{"compound": "trigonal F6HgNaRb", "space_group": "P312, #149", "method": "PBEsol", "remark": "doubtful: the average over energy may be far from the value at the Fermi level itself, and can even change the other way", "density of states within about 0.4 eV of the Fermi energy [states/eV per atom]": 0.623}
{"compound": "(010) fergusonite terbium niobate surface", "system": "11.0 Å thick film", "method": "PBEsol", "remark": "doubtful: the run may have ended in a false, metastable or unconverged electronic or spin state", "WF [eV]": 5.03}
{"compound": "(100) tetragonal B4Sc surface", "space_group": "P4/mbm, #127", "system": "10.4 Å thick film", "method": "HSE06", "WF [eV]": 4.18}
{"compound": "monoclinic Pt2Se3Te", "space_group": "C2/m, #12", "method": "rVV10", "calculated band gap [eV]": 0.00}